DFT results

With r²SCAN + spin-orbit coupling, we obtain for T2-phase Ta5GeB2 (r2SCAN structure) a Sharvin conductance per unit area through the (001) plane of 0.340 ×10¹⁵ S/m², a Sharvin conductance per unit area through the (100) plane of 0.382 ×10¹⁵ S/m², a Sharvin conductance per unit area through the (110) plane of 0.378 ×10¹⁵ S/m², a Sharvin conductance per unit area through the (101) plane of 0.372 ×10¹⁵ S/m² and a Sharvin conductance per unit area through the (111) plane of 0.375 ×10¹⁵ S/m².
With r2SCAN, we obtain for cleavage through a sheet of In on Cu sites in the (111) plane of Cu (space group No. 225) (4.52 In per nm² or 1 per 4 primitive cells of the plane, neutral cell, cut between atomic planes 2.06 Å apart) an unrelaxed separation energy at an opening displacement of 0.25 Å of 0.244 J m⁻², an unrelaxed separation energy at an opening displacement of 0.45 Å of 0.587 J m⁻², an unrelaxed separation energy at an opening displacement of 0.65 Å of 0.939 J m⁻², an unrelaxed separation energy at an opening displacement of 0.9 Å of 1.330 J m⁻², an unrelaxed separation energy at an opening displacement of 1.4 Å of 1.884 J m⁻² and an unrelaxed separation energy at an opening displacement of 2.2 Å of 2.304 J m⁻².
With LDA, we obtain for an antiparallel bilayer of MoSe2 in AbA BaB stacking (sites lettered from the bottom, anions in capitals) (remark: not checked against measurements) an Ev vs. top-surface vacuum level of -5.325 eV and a CB edge position vs. top vacuum level of -4.231 eV.
Calculations on the band of the antisymmetric Si-N stretch of NH bonded to two Si (one mode per cell) at the reacting site after the step N-H* + SiMe3(NMe2) → N-SiMe2(NMe2)* + CH4 on (0001)-oriented β-Si3N4 with 6.0 NH2 and 6.0 NH surface species per nm² (1.5 nm² cell) with r²SCAN+rVV10 (remark: not checked against measurements; the product may have lower forms) yield an out-of-plane IR intensity per cell of 130 km/mol.
Calculations on the reaction Hf-O-H* + TiCl4 → Hf-O-TiCl3* + HCl (next cycle's ligand exchange; following O-H* + HfCl4 → O-HfCl3* + HCl and then O-HfCl3* + H2O → O-HfCl2(OH)* + HCl and then O-HfCl2(OH)* + H2O → O-HfCl(OH)2* + HCl and then O-HfCl(OH)2* + H2O → O-Hf(OH)3* + HCl; the grafted Hf is bonded to one O and one OH of the surface) on α-cristobalite SiO2(101) surface with a single-silanol density of 4.9 nm⁻² (1.63 nm² cell) with transition-state theory on r²SCAN+rVV10 (remark: this method missed its lab check on barriers; a lower path may exist; other bonds change too; the products lie above the transition state) yield a log10 of the number of barrier crossings per second per free site from the gas at 1 Torr, 400 °C of 4.0.
Calculations on a Cl atom (bonded to Mo) of intact adsorbed MoCl5 on clean Ir(111) (coverage 0.98 per nm²) with r²SCAN+rVV10 (remark: may be in another magnetic state) yield a Cl-Mo bond distance of 2.32 Å and a perpendicular height above the outermost heavy atom of the adsorbate-free substrate of 4.5 Å.
With r²SCAN+rVV10, we obtain for a single Mo adatom on Pt(111) (remark: this method missed its lab check on metal adatoms; the program warned about an electronic state) an atomic adsorption energy with respect to the isolated atom (negative means binding) of -4.503 eV.
With r²SCAN+rVV10, we obtain for polar orthorhombic (Pca21) Hf0.5Zr0.5O2 with Ga on 6.25% of the cation sites and compensating vacancies on 1.56% of the O sites ((001) film at 0% biaxial strain, one quasi-random Hf15Zr15Ga2O63 cell, uniform polarization reversal through the tetragonal structure) a volume per cation at the transition state of 33.44 Å3 and a computed band gap (at the transition state) of 4.05 eV.
Calculations on hydrogen in an interstitial position (H_i) in ordered InAs0.25P0.75 (space group No. 215) (an ordered alloy, in the growth that favours it most, with chemical potentials relative to the elements of -0.71 eV for H) with r²SCAN+rVV10 with HSE06 band edges (remark: a lower state may be missing; not checked against measurements) yield an E_form at the VBM (q = +1) of 0.91 eV, an E_form at the VBM (q = -1) of 2.98 eV and a formation energy with the Fermi level at midgap of 1.48 eV.
With HSE06//r²SCAN+rVV10, we obtain for the reaction HBr(g) → Br(surface) + 1/2 H2(g) on originally adsorbate-free Si(100) with buckled dimer rows in p(2×2) order, with 10.2 Br nm⁻² added by adsorption (1.18 nm² cell) (remark: r2SCAN+rVV10 missed its lab check on metals; a rebuilt layer, which a real surface needn't reach) an avg. reaction energy, zero to current coverage of -1.14 eV.
Calculations on an adlayer of CN on Co/Si-terminated CoSi(100) (1.17 nm² cell) with rev-vdW-DF2 (remark: not checked against measurements; the surface itself rearranges) yield an average formation energy ΔE_form per adsorbed species at 8.5 adsorbates/nm², with gaseous CH4, NH3 and H2 as references of 2.60 eV.
Calculations on TiO2 in its rutile form ((101) film clamped to the lattice of RhO2, space group P21/c) with r²SCAN+rVV10 (remark: not checked against measurements) yield an energy cost of straining the stress-free cell of 14.7 meV per formula unit, an average in-plane normal stress (positive in tension) of -5.2 GPa, an in-plane lattice-mismatch strain via basal parameter a (negative if compressive) of -2.44 % and an in-plane strain imposed via lattice parameter c (positive = tensile) of 4.56 %.